| Crystal | System | Theory | Remark | Result |
|---|---|---|---|---|
| a-Si3N4 with 4.3 NH2/nm² and 4.3 NH/nm² | full inhibitor layer of benzoic acid (bound by PhCOOH + NH2* → C7H5O2* + NH3), inhibitor coverage 4.3 nm⁻² (molecules), 1.16 nm² cell | rev-vdW-DF2//r2SCAN+rVV10 | r2SCAN+rVV10 missed its lab check on layers' densities and losses; one patch of a glass that a learned potential made; the slab has a lower form | mean reaction energy per molecule -0.71 eV; ΔE for re-adding the most weakly bound molecule to the layer -0.51 eV |
| O adatom overlayer on Co/Si-terminated CoSi2(110) | 1.21 nm² surface supercell | rev-vdW-DF2 | the surface itself rearranges | work function at a coverage of 9.9 per nm² 5.84 eV; Bader net charge per adsorbed species (mean) at 9.9/nm² -1.57 e |